Simulation summary

CsRb2TcO4 (I-42m) by MACE-MPA-0 (machine-learned potential) (remark: doubtful: the cell and its end members may not have kept one structure) => energy of mixing from Cs3TcO4 and Rb3TcO4 in the I-42m structure -11.89 meV/atom